First-principles data

Calculations on PbSi5 (#12) (ε_biax = -1.2% in the (001) plane) with r²SCAN yield a lattice constant a of 17.41 Å, a lattice constant b of 3.949 Å, a lattice constant c of 8.054 Å, a density of 4.280 g/cm³, a mean distance to the nearest neighbour of 2.382 Å and a shortest distance from Pb to its first shell of neighbours of 2.588 Å.